Calculated properties

We ran WC on B3 aluminum arsenide (-1.6% isotropic strain within the (110) plane) (remark: doubtful: the result may have an error that comes from the set-up or the analysis) and found that its conduction-band effective mass is 0.31 mₑ. Experimentally, unstrained AlAs (F-43m) has an electron mass of 0.71 m_e (density-of-states, X minimum).